DFT results

compound, symmetry, case, theory, computed band gap [eV]
rhombohedral CdHfO₃, "R-3, #148", -, B3LYP, 4.95
orthorhombic Fe₃CoPt₂Ni₂, "Pmmm, #47", -1.5% uniaxial strain along [100], DFT-PBEsol, 0.00